Calculated properties

CsPbI2Cl (P4/mmm) | rSCAN (remark: doubtful: it includes the strain energy of another functional's geometry) | energy of mixing from CsPbCl3 and CsPbI3 in the Pm-3m structure 5.923 meV/atom
La2Ni2In (100) (P4/mbm), 3.8 Å film | vdW-DF | work function 1.67 eV
TiTaSi4 (010) (P2_1/m), 5.4 Å film | LDA | work function 4.58 eV
FeCu5PtNi (Amm2) | PET-OMat-S (machine-learned potential) | formation energy -0.01 eV/atom